At the LDA+SOC level, TlIrTe2 (space group P-3m1) shows a lowest optical phonon frequency at Γ (imaginary shown as negative) of 35.52 cm-1.